With HSE06 at r2SCAN's lattice, we obtain for Mg on Ga's site next to interstitial Li in zinc-blende GaAs (F-43m) (charge 0, C2v symmetry, local vibrational mode: the 2nd highest of 6) a harmonic frequency calculated in the 64-atom host supercell with one k-point of 380 cm⁻¹.